According to MACE-MPA-0 (machine-learned potential), RuCo2IrSi8 (Cmmm) (remark: doubtful: the cell and its end members may not have kept one structure) has an energy of mixing from RuCo3Si8 and RuIr3Si8 in the Cmmm structure of -2.348 meV/atom.